DFT results

| Formula | Space group | Functional | Lowest ω_opt(Γ) (< 0 if imaginary) [1/cm] |
|---|---|---|---|
| orthorhombic Ca8N2P2SeTe | Amm2 | HSE | -26.02 |